Calculated properties

HSE predicts that SiGe7 (Amm2) has a calculated direct band gap of 0.736 eV.
SevenNet-0 (machine-learned potential) gives In2TeP (R-3m) a ΔE<sub>f</sub> of -0.2 eV per atom.
PBEsol+D3(BJ) predicts that AgCd (Pm-3m) has a C<sub>44</sub> of 70.77 GPa.
GGA-PBE predicts that Si<sub>4</sub>GeC<sub>3</sub> (P-43m) (+1% uniaxial strain along [111]) has an average volume per atom of 13 Å³/atom.